DFT results

Co3V2Ti3 in Immm, #71
functional: DFT (r2SCAN)
electronic density of states near the Fermi level (within about 0.2 eV): 0.603 states/eV per atom
spin polarisation in the vicinity of the Fermi level: 44.73 %
maximum spin magnetic moment on a single atom: 1.345 Bohr magnetons

CrSrF6 in R-3m, #166
functional: BLYP
maximum spin magnetic moment on a single atom: 1.838 Bohr magnetons